Simulation summary

Compound; Space group; Theory; Calculated band gap [eV]
trigonal IrTaBa2Se6; P-3m1, no. 164; HSEsol; 1.04